Computed values

a single Zn adatom at an A step (with a square microfacet) of Au(111) was studied in transition-state theory on RPBE with r2SCAN+rVV10's prefactor (remark: the same calculation in r2SCAN+rVV10 missed its lab check on barriers; only a scale, as the barrier is under 3 kT), where its rate per path of hopping on the terrace (100 °C) equals 1.2e+11 s⁻¹, its rate per path of hopping on the terrace (250 °C) equals 2.7e+11 s⁻¹ and its rate per path of hopping on the terrace (400 °C) equals 4.2e+11 s⁻¹.

Within transition-state theory on r2SCAN+rVV10, Ir adatom at a close-packed Ag(100) step (remark: this method missed its lab check on barriers; the adatom is metastable, as it's lower once it enters or rearranges the surface) is found to have a rate per path of hopping on the terrace (25 °C) of 1.1e-05 s⁻¹, a rate per path of hopping on the terrace (100 °C) of 0.037 s⁻¹, a rate per path of hopping on the terrace (250 °C) of 370 s⁻¹ and a rate per path of hopping on the terrace (400 °C) of 62000 s⁻¹.

a single chromium adatom at the B-type step edge, with its triangular microfacet, on iridium (111) was studied in transition-state theory on r2SCAN+rVV10 (remark: this method missed its lab check on barriers; the search for paths was incomplete; a saddle lies slightly off the traced path; only a scale, as the barrier is under 3 kT), where its rate per path of hopping on the terrace (400 °C) equals 1.5e+11 s⁻¹.

Within transition-state theory on r2SCAN+rVV10 with PBEsol's prefactor, an isolated Ru adatom at the A step of stepped Ru(0001), the step having a square microfacet and Ti in every third edge site (remark: this method missed its lab check on barriers; the adatom is metastable, as it's lower once it enters or rearranges the surface; the slab's magnetism may be an artefact; the added element's arrangement is assumed) is found to have a rate per path of hopping on the terrace (25 °C) of 2100 s⁻¹, a rate per path of hopping on the terrace (100 °C) of 150000 s⁻¹, a rate per path of hopping on the terrace (250 °C) of 1.9e+07 s⁻¹ and a rate per path of hopping on the terrace (400 °C) of 2.8e+08 s⁻¹.

a single Fe adatom at an A step (with a square microfacet) of Co(0001) was studied in transition-state theory on RPBE (remark: the same calculation in r2SCAN+rVV10 missed its lab check on barriers; only a scale, as the barrier is under 3 kT), where its rate per path of hopping on the terrace (250 °C) equals 1.9e+11 s⁻¹ and its rate per path of hopping on the terrace (400 °C) equals 3.3e+11 s⁻¹.

a lone Ir adatom at a square-microfaceted A step on Pd(111) was studied in transition-state theory on r2SCAN+rVV10 with PBEsol's prefactor (remark: this method missed its lab check on barriers; the adatom is metastable, as it's lower once it enters or rearranges the surface; functionals disagree on its spin; the slab's magnetism may be an artefact), where its rate per path of hopping on the terrace (25 °C) equals 8.6e+10 s⁻¹.

Within transition-state theory on RPBE with r2SCAN+rVV10's prefactor, Nb adatom at a close-packed Pt(100) step (remark: the same calculation in r2SCAN+rVV10 missed its lab check on barriers; the adatom is metastable, as it's lower once it enters or rearranges the surface) is found to have a rate per path of hopping on the terrace (25 °C) of 2.4e-17 s⁻¹, a rate per path of hopping on the terrace (100 °C) of 1.7e-11 s⁻¹, a rate per path of hopping on the terrace (250 °C) of 8.2e-05 s⁻¹ and a rate per path of hopping on the terrace (400 °C) of 0.42 s⁻¹.

Within transition-state theory on r2SCAN+rVV10 with PBEsol's prefactor, a single chromium adatom at the B-type step edge, with its triangular microfacet, on rhodium (111) (remark: this method missed its lab check on barriers; the slab's magnetism may be an artefact; only a scale, as the barrier is under 3 kT) is found to have a rate per path of hopping on the terrace (250 °C) of 2e+11 s⁻¹ and a rate per path of hopping on the terrace (400 °C) of 3.5e+11 s⁻¹.

Ti adatom at a close-packed V(110) step was studied in transition-state theory on RPBE with PBEsol's prefactor (remark: the same calculation in r2SCAN+rVV10 missed its lab check on barriers), where its rate per path of hopping on the terrace (25 °C) equals 1.2e+11 s⁻¹.